Computed values

r2SCAN+rVV10 predicts that hexagonal cesium cadmium bromide has a density of 4.79 g/cm³, an energy above competing phases of -19 meV/atom and a cohesive energy of 2.81 eV/atom. When CsCdBr3 (P63/mmc) is measured, the density is 4.77 g/cm³ (hexagonal).

GGA-PBE gives GdRh3Si2 (space group Imma, orthorhombic) a density of 8.96 g/cm³, an energy above competing phases of -36 meV/atom, a cohesive energy of 6.06 eV/atom and a states at Fermi level of 0.16 per eV per atom.

r²SCAN gives CsAg2BS3 (space group Pmmn, orthorhombic) a density of 4.40 g/cm³, an energy above competing phases of 24 meV/atom and a cohesive energy of 3.69 eV/atom.

r2SCAN+U gives CoCrO(PO4) (space group C2/c, monoclinic) a density of 4.26 g/cm³.

GGA-PBE predicts that LuRu4B4 (space group P4_2/nmc, tetragonal) has a density of 9.91 g/cm³, an energy above competing phases of 46 meV/atom, a cohesive energy of 6.67 eV/atom and a states at Fermi level of 0.66 per eV per atom. In the lab, LuRu4B4 (I41/acd) shows a density of 10.03 g/cm³ (measured density).

r²SCAN gives sodium nickel fluoride (NaNiF3) (space group R3, rhombohedral) a density of 4.01 g/cm³, an energy above competing phases of 17 meV/atom and a cohesive energy of 4.23 eV/atom.

rev-vdW-DF2 predicts that Ba2Ag3O4Br2 (space group I4/mmm) has a density of 5.58 g/cm³, an energy above competing phases of 86 meV/atom and a states at Fermi level of 0.23 per eV per atom.

r2SCAN+rVV10 predicts that Cs4PbSBr4 (space group Pmm2) has a density of 4.98 g/cm³, an energy above competing phases of 44 meV/atom and a cohesive energy of 3.26 eV/atom.

r2SCAN+U predicts that PbNi(SeO3)2 (space group Cmc2_1, orthorhombic) has a density of 5.94 g/cm³ and an energy above competing phases of -11 meV/atom. When PbNi(SeO3)2 (α, orthorhombic) is measured, the density is 6.337 g/cm³ (single crystal, calculated from X-ray cell).

r2SCAN+rVV10 gives MnSb4Se7 (space group C2/m, monoclinic) a density of 5.71 g/cm³, an energy above competing phases of 14 meV/atom and a cohesive energy of 3.18 eV/atom.

r²SCAN predicts that Gd2SiO5 (space group P21/c) has a density of 6.77 g/cm³, an energy above competing phases of -40 meV/atom and a cohesive energy of 6.93 eV/atom. In experiments on Gd2SiO5 (P21/c), the density is 6.71 g/cm³ (Ce-activated scintillator).

r2SCAN+rVV10 gives Ca2BeSb2 (space group Ibam, orthorhombic) a density of 4.22 g/cm³, an energy above competing phases of -8 meV/atom and a cohesive energy of 3.66 eV/atom.